First-principles data

Crystal & Case & Method & Remark & Net Bader charge on the adsorbate [e] & Work function change on adsorption [eV] \\
\hline
Ir(acac)3 adsorbed on Ir(111) precovered with 3.7 NH per nm² & 1.61 nm² cell, acac: acetylacetonate & rev-vdW-DF2 & the layer has a lower arrangement that the search missed; the search may have missed a lower arrangement of the layer & -0.68 & -0.98 \\